Computed values

| compound | system | method | remark | stable charge across the gap of β-Ga2O3 [e] |
|---|---|---|---|---|
| O vacancy with added F near the interface of amorphous Al2O3 on β-Ga2O3(-201) | distance from interface 1 into the amorphous Al2O3: 1.1 Å | HISS | one site in one model; shallow levels aren't counted | 1 |